Crystal & Case & Theory & r(V–Cl) [Å] & d(V–O$_{oxo}$) [Å] & Shortest V–O$_w$ bond distance [Å] & Longest V–O(H2O) bond [Å] \\
\hline
monocation [VOCl(H$_2$O)$_4$]⁺ in water solution & distorted octahedral, S = 1/2 & B3LYP-D4/C-PCM with no outer waters & 2.321 & 1.579 & 2.058 & 2.301 \\
monocation [VOCl$_2$(H$_2$O)$_3$]⁺ in water solution & distorted octahedron, spin multiplicity 1 & B3LYP-D4/C-PCM with no outer waters & 2.209 & 1.554 & 2.076 & 2.266 \\